Computed values

| crystal | symmetry | system | functional | remark | result |
|---|---|---|---|---|---|
| Sr₂LaSbO₆ | P2₁/c, #14 | - | r2SCAN, harmonic | - | min. optical phonon freq. at Γ (DFT-r2SCAN, neg. if imag.) 81 cm-1; ω_max(Γ) (r2SCAN, no LO-TO splitting) 699 cm-1; r2SCAN minimum phonon frequency ω_min over cell-doubling modes (< 0 if imaginary) 41 cm-1; most negative vibrational frequency with the r2SCAN meta-GGA (0 if all frequencies are real) 0 cm-1; ω_max (r2SCAN) 699 cm-1; mean phonon wavenumber at the r²SCAN level 293 cm-1 |
| V₇Rh | Im3̄m, #229 | - | DFT-r2SCAN | - | average volume per atom 13.2 Å³ per atom |
| Y₂Zr₂N₃ | R3̄m, #166 | - | DFT-r2SCAN | - | density 6.22 g/cm3; energy above the convex hull of competing phases 52 meV/atom; cohesive energy 6.52 eV per atom; density of states at the Fermi level 0.44 per eV per atom |
| L21 Cu₂MnAl | - | - | DFT-r2SCAN | - | hyperbolic window width ΔE 0.00 eV; CIE 1976 a,b chroma 30; CIE L* 75.3; a* 17; b* 25; lowest of the three principal plasma energies 7.26 eV |
| Zr6Tc5Au | Immm | (100) surface | DFT-r2SCAN | - | E_vac − E_F 4.23 eV |
| KCu₈As₄ | I4/m, #87 | - | DFT-r2SCAN | - | average volume per atom 16.4 Å³ per atom |
| KHf₄Se₈ | R3̄m, #166 | - | DFT-r2SCAN | - | transport spin polarisation P_t (negative for minority spin) 0.00 %; lowest plasma frequency ω_p along any direction 0.26 eV; plasma frequency maximized over polarization directions 2.67 eV; ρλ figure of merit 43.7 10⁻¹⁶ Ω m²; best-axis ρλ product 29.3 10⁻¹⁶ Ω m²; √⟨v_F²⟩ 4.13 10⁵ m/s |
| Sc₃MgRu₂ | P4/mmm, #123 | - | r2SCAN with the coupling to phonons | - | Sommerfeld constant from r2SCAN with any spin-orbit coupling correction included 9.90 mJ/(mol K²) |
| AgMg₂GaS₄ | I4̄2m, #121 | - | DFT-HSE06 | - | computed bandgap 3.26 eV |
| BaGeS₃ | P2₁/c, #14 | - | DFT-r2SCAN | - | bulk modulus B 33 GPa |
| Sc₅As₂(111) | C2/c, #15 | - | DFT-r2SCAN | - | E_vac − E_F 3.09 eV |
| ErVO4 | I41/amd | - | r2SCAN+U | 4f levels left out | computed bandgap 3.37 eV |
| Ni2FeSbO6 | R3 | - | r2SCAN+U | - | piezoelectric charge coefficient d_33 along the direction of its maximum 3.1 pC/N; piezoelectric coefficient e_33 along the direction of its maximum 0.63 C/m2; largest transverse piezoelectric stress coefficient e31,f of a film clamped in plane 0.55 C/m2; hydrostatic piezoelectric charge coefficient 0.8 pC/N; minimum principal converse piezoelectric coefficient d with the field along the polar axis 0.2 pC/N; max. piezoelectric shear coefficient d_shear 6.2 pC/N |
| Pd₂Ag₂Zn | I4/mmm, #139 | - | DFT-r2SCAN | - | hyperbolic window width ΔE 0.00 eV; CIE 1976 a,b chroma 6.3; CIE L* 82; a* -3; b* 6; lowest of the three principal plasma energies 6.91 eV |
| CuAlSnS₄ | Imma, #74 | - | DFT-r2SCAN | - | E_form -0.77 eV per atom |
| Bi₈S₃ | R3̄m, #166 | - | DFT-r2SCAN | - | density 8.34 g/cm3; energy above the convex hull of competing phases 37 meV/atom; cohesive energy 2.62 eV per atom; density of states at the Fermi level 0.06 per eV per atom |